Na<sub>2</sub>Li<sub>2</sub>SnO<sub>4</sub> in C2/m; r2SCAN; shortest Sn nearest-neighbour distance: 2.045 Å; longest Sn–neighbour distance in the first coordination sphere: 2.139 Å
PbSnSSe in P2/m; r2SCAN; shortest Sn nearest-neighbour distance: 2.965 Å; longest Sn–neighbour distance in the first coordination sphere: 2.969 Å
MnSnS<sub>4</sub> in P2/m; r²SCAN+rVV10; shortest Sn nearest-neighbour distance: 2.538 Å; longest Sn–neighbour distance in the first coordination sphere: 2.548 Å